cubic CsYbCl3, +1.6% uniaxial strain along [110] by r2SCAN (remark: doubtful) => static dielectric constant 10.1
cinnabar (HgS) [P3_221], +2% biaxial strain in the (0001) plane by HSE06+D3(BJ) => calculated smallest direct gap 2.301 eV, energy relative to the unstrained cell 2.009 meV/atom, mean in-plane stress, positive in tension 0.779 GPa [experiment: unstrained HgS (α (cinnabar, hexagonal), P3121): band gap = 2.0 eV]
Ba3In2Zn [P4/mmm] by HSE06 (remark: without LO-TO splitting) => highest zone-center phonon 93 cm-1
Hf3ZrS8 [C2/m] by r2SCAN => density 5.483 g/cm³, mean distance to the nearest neighbour 2.514 Å, lattice constant a 11.57 Å, lattice constant b 7.398 Å, lattice constant c 6.248 Å, β of the conventional cell 90.03 °